First-principles data

TlRbLi₂TeSe (Pm), +1.5% (001) biaxial strain
functional: DFT (PBEsol)
lattice constant a: 7.778 Å
lattice constant b: 4.688 Å
lattice constant c: 18.38 Å
density: 5.057 g/cm³
mean distance to the nearest neighbour: 2.885 Å
shortest distance from Te to its first shell of neighbours: 2.769 Å